Computed values

r²SCAN+SOC gives monoclinic KPH2S2 (space group No. 15) a valence spin splitting of 0.00 meV, a valence spin splitting coefficient α of 0.00 eV Å, a conduction spin splitting of 0.00 meV and a conduction spin splitting coefficient α of 0.00 eV Å.

r²SCAN+SOC gives C15H13FN2S (space group P-1) a valence spin splitting of 0.00 meV, a valence spin splitting coefficient α of 0.00 eV Å, a conduction spin splitting of 0.00 meV and a conduction spin splitting coefficient α of 0.00 eV Å.

r²SCAN+SOC predicts that ordered inverse spinel Zn2TiO4 has a valence spin splitting of 7 meV, a valence spin splitting coefficient α of 0.06 eV Å and a conduction spin splitting of 0.00 meV.

r²SCAN+SOC gives monoclinic LaSb3Se6 (space group No. 11) a valence spin splitting of 0.00 meV, a valence spin splitting coefficient α of 0.00 eV Å, a conduction spin splitting of 0.00 meV and a conduction spin splitting coefficient α of 0.00 eV Å.